Q: What does HSE06+D3(BJ) give for C20H14N2O8 (P-1) (P = 4 GPa)?
A: The computed minimum vertical band gap is 2.587 eV.

Q: What does BEEF-vdW give for ordered Cd0.4Mg0.6S0.6Se0.4 (Imm2)?
A: The computed minimum vertical band gap is 1.958 eV.

Q: What does HSE06 give for Pb3Te2Br2 (C2/m) (+0.75% equibiaxial strain in (001))?
A: The computed minimum vertical band gap is 1.605 eV and the median optical excitation energy is 3.542 eV.

Q: What does AM05 give for InWN3 (Pmc21) (lattice fixed to that of YWN3)?
A: The computed minimum vertical band gap is 0.801 eV.